non-spin-polarized r2SCAN+rVV10//rev-vdW-DF2 gives the reaction CH3CH2CH2* → CH3CH2CH* + H* on Mo5Si3(110) (remark: the same calculation in rev-vdW-DF2 missed its lab check; these minima needn't be the lowest) a forward barrier from the local minimum just before the transition state of 0.848 eV and a reverse barrier from the local minimum just after the transition state of 0.061 eV.
non-spin-polarized r2SCAN+rVV10//rev-vdW-DF2 gives the reaction SiH3N(C(CH3)(NCH3))(CH3)* → Me-amd* + SiH3* on NiSi(010) (Me-amd: N,N'-dimethylacetamidinate) (remark: the same calculation in rev-vdW-DF2 missed its lab check; these minima needn't be the lowest) a forward barrier from the local minimum just before the transition state of 0.205 eV and a reverse barrier from the local minimum just after the transition state of 1.198 eV.
non-spin-polarized r2SCAN+rVV10//rev-vdW-DF2 gives the reaction CH2CNH* → CH2CN* + H* on CoSi2(110) (remark: the same calculation in rev-vdW-DF2 missed its lab check; these minima needn't be the lowest) a forward barrier from the local minimum just before the transition state of 1.343 eV and a reverse barrier from the local minimum just after the transition state of 0.272 eV.